First-principles data

Q: What does PET-MAD-S 1.6 (machine-learned potential) give for CdPb₃S₂SeTe [I4mm, #107]?
A: The V/N is 28.9 Å³ per atom.